Simulation summary

When a Si atom (bonded to 3 O at 1.62 to 1.66 Å and 1 Si at 2.53 Å; 1.3 Å from the defect's centre; 2.2 Å into the amorphous SiO2 from the interface) at an O vacancy (charge 0; 2.5 Å into the amorphous SiO2 from the interface) in a stack of SiO2 on Si(001) (model 2) is calculated with HSE06 ΔSCF (remark: atoms' shifts narrowly missed their lab check; one small model of the interface; the frozen core made Si's shifts 12% too large in test molecules; includes this model's interface dipole), the BE(Si 2p) − mean BE(Si 2p inside defect-free Si) is 3.41 eV.